* SrZn2N2 (strontium zinc nitride) (C2/m): r²SCAN shear modulus μ 64.6 GPa, Young's modulus E 164 GPa, Poisson's ratio 0.27, density 6.05 g/cm³, bulk modulus B 118 GPa, universal anisotropy index A^U 0.15
* Ti7NbN8 (Fm-3m): r²SCAN shear modulus μ 196 GPa, Young's modulus E 484 GPa, Poisson's ratio 0.23, density 5.81 g/cm³, bulk modulus B 301 GPa, universal anisotropy index A^U 0.18
* Ca3BiO6 (calcium bismuth oxide) (R-3): r²SCAN shear modulus μ 21.0 GPa, Young's modulus E 58.9 GPa, Poisson's ratio 0.40, density 4.66 g/cm³, bulk modulus B 96.4 GPa, universal anisotropy index A^U 2.3
* intermetallic Cu6Zn (R-3): r²SCAN shear modulus μ 54.1 GPa, Young's modulus E 145 GPa, Poisson's ratio 0.34, density 9.05 g/cm³, bulk modulus B 155 GPa, universal anisotropy index A^U 2.0
* BaAg6Al4 (P-6m2): r²SCAN shear modulus μ 27.5 GPa, Young's modulus E 73.5 GPa, Poisson's ratio 0.34, density 6.84 g/cm³, bulk modulus B 75.4 GPa, universal anisotropy index A^U 0.20
* Sn4Te2SeS (P2/m): r²SCAN+rVV10 shear modulus μ 31.6 GPa, Young's modulus E 78.8 GPa, Poisson's ratio 0.25, density 6.14 g/cm³, bulk modulus B 51.8 GPa, universal anisotropy index A^U 2.1
* Ti4Ru3Cu (Pmmm): r²SCAN shear modulus μ 77.4 GPa, Young's modulus E 206 GPa, Poisson's ratio 0.33, density 8.06 g/cm³, bulk modulus B 203 GPa, universal anisotropy index A^U 0.68
* NiGe(BO3)2 (R-3): r²SCAN+U shear modulus μ 111 GPa, Young's modulus E 281 GPa, Poisson's ratio 0.26, density 4.82 g/cm³, bulk modulus B 185 GPa, universal anisotropy index A^U 0.75